Calculated properties

Within GW (G0W0@PBE), trigonal InAl₂N₃ (space group P3m1) is found to have a calculated smallest direct gap of 2.252 eV.